Relaxed structures from a DFT study of N on O's site next to Zn on Al's site in Al2O3 (R-3c)

They can include metastable forms, forms that only their symmetry keeps from distorting, and reference structures, such as a clean host or a free molecule. Many lattices were held, and may come from another functional. Learned potentials proposed many of the starting structures, and made any amorphous part.

A supercell with the defect (75 Al, 1 N, 113 O and 1 Zn atoms, charge -1, net moment 1 μB), relaxed in HSE06:
190
Lattice="4.7596 10.9917 -4.3321 7.1393 -9.6178 -4.3321 -11.8989 -1.374 -4.3321" pbc="T T T"
Al -0.002 -0.009 -11.074
Al 0.008 -2.76 -10.602
Al -2.378 1.374 -10.58
Al 2.377 1.373 -10.59
O -3.113 -5.386 -9.75
O -0.922 -4.132 -9.758
O -3.105 -2.867 -9.759
O 1.655 -2.863 -9.751
O -0.714 -1.282 -9.786
O 1.464 -0.007 -9.751
O 1.654 2.861 -9.75
O -0.915 4.137 -9.776
O 4.034 -1.261 -9.748
O -3.304 -0.001 -9.746
O 6.215 0.008 -9.744
O -0.724 1.259 -9.746
O 4.027 1.262 -9.746
O -3.107 2.858 -9.737
O -3.108 5.387 -9.747
Al -4.765 -5.496 -8.907
Al 0.002 -5.497 -8.909
Al -2.361 -1.389 -8.92
Al 2.386 -1.381 -8.905
Al 7.14 -1.368 -8.908
Al -4.775 2.738 -8.892
Al 4.758 2.746 -8.901
Al 0.005 2.767 -8.901
Al -2.378 6.874 -8.904
Al -4.761 -8.244 -8.425
Al -2.383 -4.14 -8.428
Al 2.381 -4.124 -8.422
Al -4.772 -0.012 -8.421
Al 0.021 -0.012 -8.434
Al 4.759 0.002 -8.422
Al 9.52 0.001 -8.427
Al -2.375 4.136 -8.425
Al 2.392 4.128 -8.423
Al -4.758 8.241 -8.426
O -3.839 -9.621 -7.58
O -6.41 -8.357 -7.577
O -1.657 -8.358 -7.579
O -4.029 -6.758 -7.587
O 0.724 -6.755 -7.576
O -6.22 -5.494 -7.589
O -1.458 -5.507 -7.584
O -4.038 -4.239 -7.588
O 0.729 -4.238 -7.583
O 5.491 -4.224 -7.578
O -1.648 -2.692 -7.585
O -6.416 -2.64 -7.584
O 3.116 -2.636 -7.583
O 7.866 -2.633 -7.583
O -3.844 -1.393 -7.604
O 0.943 -1.389 -7.589
O 5.682 -1.371 -7.582
O 10.442 -1.379 -7.592
O -1.584 -0.254 -7.641
O -6.429 -0.122 -7.582
O 3.111 -0.111 -7.581
O 7.868 -0.11 -7.58
O -4.161 1.486 -7.594
O 0.735 1.482 -7.586
O 5.486 1.484 -7.583
O 10.247 1.485 -7.581
O 3.307 2.746 -7.583
O 8.062 2.749 -7.576
O -6.25 2.769 -7.578
O -1.367 2.866 -7.618
O -4.026 4.009 -7.58
O 0.773 4.033 -7.577
O 5.485 4.014 -7.579
O -6.408 5.61 -7.585
O -1.648 5.627 -7.585
O 3.116 5.616 -7.584
O -3.838 6.869 -7.581
O 0.925 6.872 -7.582
O -6.406 8.129 -7.592
O -1.654 8.136 -7.58
O -4.033 9.727 -7.58
O 3.295 -5.47 -7.548
Zn -2.343 1.363 -6.879
Al -7.133 -6.87 -6.736
Al -2.383 -6.872 -6.737
Al 2.381 -6.864 -6.733
Al 0.003 -2.754 -6.743
Al -4.762 -2.744 -6.738
Al 4.761 -2.747 -6.738
Al 9.518 -2.747 -6.743
Al -7.139 1.381 -6.74
Al 2.374 1.375 -6.735
Al 7.136 1.379 -6.735
Al -4.755 5.486 -6.736
Al 0.006 5.494 -6.742
Al 4.761 5.499 -6.737
Al -2.382 9.618 -6.735
Al 2.385 -9.602 -6.25
Al -4.756 -5.49 -6.266
Al 0 -5.499 -6.259
Al 4.758 -5.498 -6.254
Al -7.151 -1.377 -6.259
Al -2.362 -1.392 -6.291
Al 2.38 -1.375 -6.258
Al 7.14 -1.372 -6.26
Al -9.525 2.745 -6.261
Al -0.011 2.749 -6.251
Al 4.753 2.749 -6.259
Al -2.376 6.871 -6.26
Al 2.38 6.876 -6.262
Al 7.141 6.866 -6.257
Al -4.737 2.731 -6.244
O 4.032 -9.73 -5.404
O 1.643 -8.129 -5.398
O 6.41 -8.13 -5.407
O -0.922 -6.872 -5.414
O 3.835 -6.863 -5.396
O -3.103 -5.607 -5.423
O 1.647 -5.608 -5.408
O 6.41 -5.606 -5.411
O -5.492 -4.015 -5.418
O -0.723 -4.019 -5.412
O 4.035 -4.007 -5.408
O -8.07 -2.752 -5.416
O -3.308 -2.772 -5.426
O 1.468 -2.756 -5.418
O 6.218 -2.745 -5.418
O -10.25 -1.492 -5.41
O -5.524 -1.507 -5.406
O -0.706 -1.504 -5.42
O 4.031 -1.487 -5.417
O -7.881 0.11 -5.416
O 1.658 0.108 -5.412
O 6.404 0.11 -5.418
O -10.445 1.375 -5.41
O -5.713 1.379 -5.404
O 3.836 1.373 -5.415
O -7.882 2.638 -5.41
O 1.664 2.642 -5.417
O 6.396 2.633 -5.433
O -5.491 4.236 -5.415
O 4.026 4.238 -5.421
O -0.723 4.255 -5.41
O -3.3 5.507 -5.411
O 1.462 5.506 -5.411
O 6.215 5.495 -5.415
O -0.726 6.768 -5.417
O 4.032 6.761 -5.418
O 1.653 8.358 -5.414
O 6.41 8.351 -5.418
O 3.838 9.618 -5.415
N -3.12 0.023 -5.319
O -0.837 1.422 -5.334
O -3.158 2.691 -5.337
Al 4.758 -8.242 -4.568
Al -2.379 -4.122 -4.578
Al 2.382 -4.124 -4.571
Al -9.525 -0.003 -4.574
Al -0.008 0.008 -4.573
Al 4.753 -0.001 -4.572
Al -2.38 4.131 -4.561
Al 2.378 4.123 -4.576
Al 4.76 8.247 -4.578
Al -4.811 -0.006 -4.55
Al -2.391 1.398 -4.154
Al 2.378 -6.87 -4.086
Al -4.759 -2.748 -4.097
Al 0.001 -2.745 -4.098
Al 4.758 -2.748 -4.093
Al -7.152 1.382 -4.092
Al 2.375 1.375 -4.09
Al 0 5.499 -4.096
Al 4.752 5.5 -4.091
O -1.652 -2.856 -3.252
O 3.1 5.386 -3.253
O 3.109 -5.384 -3.243
O 0.924 -4.12 -3.248
O 3.109 -2.861 -3.248
O -4.045 -1.274 -3.226
O 0.73 -1.266 -3.249
O -6.235 0.003 -3.243
O -1.454 0.004 -3.24
O 3.296 -0.007 -3.249
O -4.05 1.272 -3.201
O 0.75 1.258 -3.218
O -1.658 2.874 -3.229
O 3.107 2.862 -3.248
O 0.92 4.122 -3.249
Al -2.381 -1.363 -2.414
Al 2.373 -1.378 -2.408
Al -0.008 2.744 -2.411
Al -0.003 0.003 -1.929
